Calculated properties

Sc5Fe2Bi [P4/mmm] by DFT (r2SCAN) → mass density 5.73 g/cm³, energy relative to competing phases 114 meV per atom, cohesive energy per atom 4.16 eV per atom, Fermi-level density of states 0.35 per eV per atom
cubic CrN(100)/monoclinic CaGa4O7(100) by r2SCAN+rVV10 with HSE06 band edges → valence band lineup (CrN measured from CaGa4O7) 2.05 eV, conduction band lineup (CrN measured from CaGa4O7) -0.816 eV